DFT results

With r²SCAN+rVV10, we obtain for polar Pca2₁ HfO₂ containing Lu on 6.25% of cation sites together with compensating O-site vacancies on 1.56% of O sites ((111) film, equibiaxial strain +2%, one SQS realization, cell contents Hf₃₀Lu₂O₆₃) (remark: not checked against measurements) a mean static permittivity (at fixed strain) of 23.6, a static permittivity normal to the film (at fixed strain) of 21.8, a mean optical permittivity of 4.66, a static permittivity along the long axis a (at fixed strain) of 19.9, a static permittivity along b (at fixed strain) of 24.9 and a static permittivity along the polar axis c (at fixed strain) of 25.9.
Calculations on polar Pca2₁ Hf₀.₂₅Zr₀.₇₅O₂ containing Mg on 3.12% of cation sites together with compensating O-site vacancies on 1.56% of O sites (0 GPa, Zr₂₄Hf₇MgO₆₃ quasirandom supercell, single configuration) with r²SCAN yield a mean static permittivity (at fixed strain) of 24.8, a static permittivity along the long axis a (at fixed strain) of 20.9, a static permittivity along b (at fixed strain) of 26.3 and a static permittivity along the polar axis c (at fixed strain) of 27.0.
Calculations on polar Pca2₁ Hf₀.₇₅Zr₀.₂₅O₂ containing Sc on 12.5% of cation sites together with compensating O-site vacancies on 3.12% of O sites (0 GPa, Hf₂₁Zr₇Sc₄O₆₂ quasirandom supercell, single configuration) with r²SCAN yield a mean static permittivity (at fixed strain) of 25.6, a static permittivity along the long axis a (at fixed strain) of 19.9, a static permittivity along b (at fixed strain) of 24.6 and a static permittivity along the polar axis c (at fixed strain) of 32.2.
With LDA, we obtain for monoclinic (P21/c) Hf0.25Zr0.75O2 with Ti on 6.25% of the cation sites (stress-free, one quasi-random Zr23Hf7Ti2O64 cell) a mean static permittivity (at fixed strain) of 20.1, a lowest principal static permittivity (at fixed strain) of 16.0, a middle principal static permittivity (at fixed strain) of 21.0 and a highest principal static permittivity (at fixed strain) of 23.2.
Calculations on SrTiO₃ (perovskite, 8 f.u. cell, 4 Pb in place of Sr) (constant-strain, single-domain values at 0 K for one stress-free quasirandom P42mc structure, pseudocubic axes ordered a ≤ b ≤ c) with r²SCAN+rVV10 with PBEsol's Born charges and ε∞ (remark: this method missed its lab check; the cell is polar, so this may be a frozen ferroelectric's response; omits the quantum motion that keeps real SrTiO3 non-polar) yield a mean static permittivity of 135, a static permittivity along a of 183, a static permittivity along b of 183 and a static permittivity along c of 39.2.
Calculations on monoclinic (P21/c) HfO2 with Si on 6.25% of the cation sites and Sn on 6.25% of the cation sites (stress-free, one quasi-random Hf28Si2Sn2O64 cell) with r²SCAN+rVV10 yield a mean static permittivity (at fixed strain) of 17.4, a lowest principal static permittivity (at fixed strain) of 14.5, a middle principal static permittivity (at fixed strain) of 17.4 and a highest principal static permittivity (at fixed strain) of 20.4.
Calculations on t-ZrO₂ (space group P42/nmc) co-doped with 3.12% La and 3.12% Sc on cation sites plus 1.56% compensating V_O per O site (0 GPa, Zr₃₀LaScO₆₃ quasirandom supercell, single configuration) with r²SCAN (remark: the same calculation in r2SCAN+rVV10 missed its lab check; the tetragonal cell is distorted, and is tetragonal only on average) yield a mean static permittivity (at fixed strain) of 43.1, a lowest principal static permittivity (at fixed strain) of 20.3, a middle principal static permittivity (at fixed strain) of 51.4 and a highest principal static permittivity (at fixed strain) of 57.6.
Calculations on polar orthorhombic (Pca21) Hf0.5Zr0.5O2 with La on 6.25% of the cation sites and H on 3.12% of the anion sites (stress-free, one quasi-random Hf15Zr15La2O62H2 cell) with LDA yield a mean static permittivity (at fixed strain) of 23.0, a static permittivity along the long axis a (at fixed strain) of 20.2, a static permittivity along b (at fixed strain) of 24.7 and a static permittivity along the polar axis c (at fixed strain) of 24.1.
With LDA, we obtain for the perovskite modification of KTaO₃ ((110) film at +2% biaxial strain, space group Cmm2, pseudocubic axes a ≤ b, single domain at 0 K and fixed strain) (remark: the same calculation in r2SCAN+rVV10 missed its lab check; the cell is polar, so this may be a frozen ferroelectric's response; the soft mode is very sensitive to the pseudopotentials) a mean static permittivity of 102, a static permittivity normal to the film of 111, a static permittivity along a of 129, a static permittivity along b of 129 and a static permittivity along c of 47.9.
With PBEsol, we obtain for P-substituted anatase TiO₂ with 4 of the Ti atoms replaced and 1 removed in every 12 formula units (most stable configuration found, cell and ions fully relaxed, P1 symmetry, ideal anatase axes (a ≤ b), single-domain response at fixed strain, T = 0 K) (remark: the same calculation in r2SCAN+rVV10 missed its lab check; the anatase cell is partly reconstructed) a mean static permittivity of 21.8, a static permittivity along a of 20.1, a static permittivity along b of 28.9 and a static permittivity along c of 16.3.
Calculations on barium and molybdenum co-doped tetragonal-phase HfO₂ (P42/nmc), at 3.12% and 3.12% of cation sites, respectively (0 GPa, Hf₃₀BaMoO₆₄ quasirandom supercell, single configuration) with r²SCAN+rVV10 (remark: this method missed its lab check; the tetragonal cell is distorted, and is tetragonal only on average; linear only in small fields; functionals disagree widely) yield a mean static permittivity (at fixed strain) of 47.2, a lowest principal static permittivity (at fixed strain) of 19.8, a middle principal static permittivity (at fixed strain) of 49.5 and a highest principal static permittivity (at fixed strain) of 72.2.
Calculations on monoclinic (P21/c) Hf₀.₅Zr₀.₅O₂ with Gd on 6.25% and Si on 3.12% of cation sites and compensating vacancies on 1.56% of O sites (0 GPa, Zr₁₅Hf₁₄Gd₂SiO₆₃ quasirandom supercell, single configuration) with r²SCAN+rVV10 yield a mean static permittivity (at fixed strain) of 18.3, a lowest principal static permittivity (at fixed strain) of 15.7, a middle principal static permittivity (at fixed strain) of 18.7 and a highest principal static permittivity (at fixed strain) of 20.6.
Calculations on SrTiO₃ (perovskite, 8 f.u. cell, 4 Ca in place of Sr, 4 Zr in place of Ti) (one special quasirandom structure, stress-free geometry, space group P1, pseudocubic a ≤ b ≤ c, mechanically clamped single domain at 0 K) with PBEsol (remark: the same calculation in r2SCAN+rVV10 missed its lab check; the perovskite cell's tilts and polarity may come from its cation order; the cell is polar, so this may be a frozen ferroelectric's response; omits the quantum motion that keeps real SrTiO3 non-polar) yield a mean static permittivity of 66.2, a static permittivity along a of 84.5, a static permittivity along b of 57.7 and a static permittivity along c of 56.3.
Calculations on SrHfO₃ (perovskite, 8 f.u. cell, 1 Ge in place of Hf) (R-3, fully optimized at zero pressure, pseudocubic axes ordered a ≤ b ≤ c, single-domain fixed-cell response at 0 K) with r²SCAN+rVV10 with PBEsol's Born charges and ε∞ (remark: this method missed its lab check; functionals give different space groups) yield a mean static permittivity of 31.1, a static permittivity along a of 31.1, a static permittivity along b of 31.1 and a static permittivity along c of 31.1.
Calculations on polar Pca2₁ HfO₂ containing Li on 6.25% of cation sites together with compensating O-site vacancies on 4.69% of O sites (0 GPa, Hf₃₀Li₂O₆₁ quasirandom supercell, single configuration) with r²SCAN+rVV10 yield a mean static permittivity (at fixed strain) of 23.7, a static permittivity along the long axis a (at fixed strain) of 19.5, a static permittivity along b (at fixed strain) of 23.1 and a static permittivity along the polar axis c (at fixed strain) of 28.4.
With PBEsol, we obtain for magnesium and niobium co-doped tetragonal-phase ZrO₂ (P42/nmc), at 6.25% and 12.5% of cation sites, respectively (0 GPa, Zr₂₆Nb₄Mg₂O₆₄ quasirandom supercell, single configuration) (remark: the same calculation in r2SCAN+rVV10 missed its lab check) a mean static permittivity (at fixed strain) of 55.6, a lowest principal static permittivity (at fixed strain) of 20.3, a middle principal static permittivity (at fixed strain) of 66.1 and a highest principal static permittivity (at fixed strain) of 80.3.
Calculations on Sc-doped tetragonal (P42/nmc) Hf₀.₂₅Zr₀.₇₅O₂ with Sc on 12.5% of cation sites and compensating vacancies on 3.12% of O sites (0 GPa, Zr₂₁Hf₇Sc₄O₆₂ quasirandom supercell, single configuration) with PBEsol (remark: the same calculation in r2SCAN+rVV10 missed its lab check) yield a mean static permittivity (at fixed strain) of 41.7, a lowest principal static permittivity (at fixed strain) of 23.0, a middle principal static permittivity (at fixed strain) of 45.6 and a highest principal static permittivity (at fixed strain) of 56.4.
Calculations on P21/c Hf₀.₂₅Zr₀.₇₅O₂ with 3.12% of the cations replaced by Ba, charge-balanced by O vacancies at 1.56% site concentration (0 GPa, Zr₂₄Hf₇BaO₆₃ quasirandom supercell, single configuration) with PBEsol yield a mean static permittivity (at fixed strain) of 20.5, a lowest principal static permittivity (at fixed strain) of 16.9, a middle principal static permittivity (at fixed strain) of 21.8 and a highest principal static permittivity (at fixed strain) of 22.8.
Calculations on BaZrO₃ (perovskite, 8 f.u. cell, 6 Sn in place of Zr) (constant-strain, single-domain values at 0 K for one stress-free quasirandom P4/mmm structure, pseudocubic axes ordered a ≤ b ≤ c) with r²SCAN+rVV10 with PBEsol's Born charges and ε∞ (remark: this method missed its lab check) yield a mean static permittivity of 21.4, a static permittivity along a of 21.0, a static permittivity along b of 21.0 and a static permittivity along c of 22.3.
With PBEsol, we obtain for perovskite BaZrO3 with 2 Sc for Zr and 1 O vacancy in 8 formula units (lowest arrangement found, stress-free, space group Amm2, pseudocubic axes a ≤ b ≤ c, single domain at 0 K and fixed strain) (remark: the same calculation in r2SCAN+rVV10 missed its lab check; functionals disagree on whether it's polar; its symmetry isn't settled) a mean static permittivity of 46.3, a static permittivity along a of 43.5, a static permittivity along b of 43.5 and a static permittivity along c of 51.9.
Calculations on (Sc, Mo) co-doped monoclinic HfO₂ (P21/c) with 12.5% Sc and 6.25% Mo on the cation sites (0 GPa, Hf₂₆Sc₄Mo₂O₆₄ quasirandom supercell, single configuration) with r²SCAN+rVV10 yield a mean static permittivity (at fixed strain) of 18.9, a lowest principal static permittivity (at fixed strain) of 15.2, a middle principal static permittivity (at fixed strain) of 19.7 and a highest principal static permittivity (at fixed strain) of 21.9.